Computed values

Ir₄Rh₅ (I4/mmm, no. 139), neutral oxygen interstitial defect (Oᵢ), cell size N_atoms = 27 / HSE12 / electronic density of states near the Fermi level (within about 0.4 eV) 0.807 states/eV per atom
Ti3C2N (Immm) / DFT-PBEsol / ΔH_f -1.3 eV per atom
Rb2NbO3F, (100) film, about 10 Å thick, with Cs for the outermost Rb / optB88-vdW / ionization potential (IP) 3.8 eV
SrCu (Pnma, no. 62) / DFT-r2SCAN / electronic density of states near the Fermi level (within about 0.4 eV) 0.540 states/eV per atom
YAlCO (R3̄m, no. 166) / DFT-PBEsol / average volume per atom 13 Å^3/atom
GdH2O2Cl (P21/m) / DFT-r2SCAN / maximum atom-resolved spin moment 6.761 μB
PbSn₄Se₅ (C2/m, no. 12), neutral antisite lead on the selenium sublattice (Pb(Se)) (next to 2 Pb and 4 Sn), 30-atom supercell, referenced to the pure elements / TM (remark: doubtful: it includes the strain energy of another functional's geometry) / formation enthalpy 2.2 eV
Ag₅Cu (P3̄m1, no. 164), lithium dopant on a copper site (Li(Cu)), 1/4 substitution / DFT-PBEsol / substitutional energy -0.7 eV